## Sc₂GaAl₂N₅ (C2/m), on the lattice of Sc2InAl2N5
rev-vdW-DF2 results
hole mass (harmonic mean over directions): 0.444 m_e

## LiCdPO4 (Pnma), -2.25% uniaxial strain along [100], other dimensions held
PBEsol results
remark: doubtful
hole mass (harmonic mean over directions): 2.551 m_e

## ordered Ge₀.₂₅Si₀.₇₅O₂ (P3), at 1.5 GPa
PBE results
hole mass (harmonic mean over directions): 1.837 m_e

## Y₂SiGeO₇ (Cm), -3% uniaxial strain along [010]
PBEsol results
remark: doubtful
hole mass (harmonic mean over directions): 2.456 m_e